DFT results

TM predicts that La2SbSe(11-20) [R-3m] (film thickness 4.4 Å) (remark: doubtful) has a DOS near E_F (about ±0.2 eV) of 0.740 states/eV per atom.
DFT-PBEsol gives W5Ag2(110) [C2/m] (film thickness 4.4 Å) a DOS near E_F (about ±0.2 eV) of 0.939 states/eV per atom.
DFT (r2SCAN) predicts that iridium monoboride(100) [Pnma] (film thickness 11.5 Å) has a DOS near E_F (about ±0.2 eV) of 0.131 states/eV per atom.
DFT-PBEsol gives the (001) surface of In8Sn [I4/mmm] (5.0 Å film) (remark: doubtful) a DOS near E_F (about ±0.2 eV) of 0.680 states/eV per atom.
BEEF-vdW gives a film, in (110) orientation, of MgYPt2 (thickness ≈ 7 Å, Cd substituted for the outermost Mg) a DOS near E_F (about ±0.2 eV) of 0.257 states/eV per atom.
DFT-PBEsol predicts that ScPdNiGa(110) [F-43m] (film thickness 10.9 Å) has a DOS near E_F (about ±0.2 eV) of 0.627 states/eV per atom.
DFT-PBEsol gives cubic zirconium(III) nitride a DOS near E_F (about ±0.2 eV) of 0.326 states/eV per atom and a mean magnitude of the group velocity on the Fermi surface of 10.33 10⁵ m/s.
hybrid DFT (HSE06) gives Ru3Pt5(110) [P4/mmm] (film thickness 5.8 Å) a DOS near E_F (about ±0.2 eV) of 0.825 states/eV per atom.
HSE03 gives TaMo2C(11-20) [P63/mmc] (film thickness 6.0 Å) (remark: doubtful: the cells may differ in a second way, such as a distortion that only some of them made, so their differences needn't come from the stated change) a DOS near E_F (about ±0.2 eV) of 0.544 states/eV per atom.
DFT-PBEsol gives La2AlSi [P21/m] a DOS near E_F (about ±0.2 eV) of 0.906 states/eV per atom.
r²SCAN+SOC gives the (010) surface of La3Pd3Ge [Imm2] (6.5 Å film) a DOS near E_F (about ±0.2 eV) of 0.644 states/eV per atom.
HSE12s gives Ta3Mo(001) [P4/nmm] (film thickness 13.0 Å) a DOS near E_F (about ±0.2 eV) of 0.661 states/eV per atom.